Compound & Symmetry & Case & Method & Remark & Result \\
\hline
LaAsS & Pnma & electrons in the conduction band & r2SCAN + SOC & The undoped crystal's own electrons and holes change the coefficient by 10 μV/K or more up to 10¹⁸ per cm³ at 300 K, up to 10¹⁹ at 600 K and up to 10²⁰ at 900 K, and the second set's often at heavier doping and lower temperature too. Those values hang on the gap, and on giving electrons and holes the same relaxation time. r2SCAN usually makes a gap too narrow. HSE06 gives these bands a gap of 0.11 eV & peak relaxation-time-normalized power factor at 900 K with S at least 100 μV K⁻¹ in absolute value 34 ×10¹⁰ W/(m K² s) \\
KSbP$_2$S$_6$ & P2$_1$ & electrons in the conduction band & r2SCAN + SOC & - & largest ratio of power factor to scattering time at 300 K 5.8 ×10¹⁰ W/(m K² s); largest ratio of power factor to scattering time at 600 K 8.8 ×10¹⁰ W/(m K² s); largest ratio of power factor to scattering time at 900 K 9.2 ×10¹⁰ W/(m K² s) \\
ε-silver vanadium oxide & - & holes & HSE06 + SOC & - & largest ratio of power factor to scattering time at 300 K 13 ×10¹⁰ W/(m K² s); largest ratio of power factor to scattering time at 600 K 15 ×10¹⁰ W/(m K² s); largest ratio of power factor to scattering time at 900 K 15 ×10¹⁰ W/(m K² s) \\
CuAlSnSe4 & I-4 & electrons & HSE06 + SOC & - & peak relaxation-time-normalized power factor at 300 K with S at least 100 μV K⁻¹ in absolute value 1.9 ×10¹⁰ W/(m K² s) \\